## hydroxylated wurtzite ZnO(0001) surface with 5.6 OH per nm² in bridge sites, surface Zn atom (bonded to 4 O; 1.2 Å below the adsorbate-free surface's top heavy atom) beside intact adsorbed trisilylamine, adsorption density 0.92 nm⁻²
PBEsol ΔSCF on r2SCAN+rVV10 geometries results
remark: its lab check passed, but had no case like this; the slab has an unscreened polarization field; the slab's own field lowers the top's lines by roughly 0.2 eV against the substrate's; at best metastable, as a reacted form is lower; a bond of the surface opens
Zn 2p3/2 core-level shift with respect to the substrate line: 0.46 eV